Calculated properties

At the OFR2 level, uranium trisilicide (Pm-3m) (+1.5% equibiaxial strain in (001), other strain components zero) shows a calculated band gap of 0.00 eV. As measured, unstrained USi3 (cubic, Pm-3m) has a band gap of 0 eV (metallic, no gap).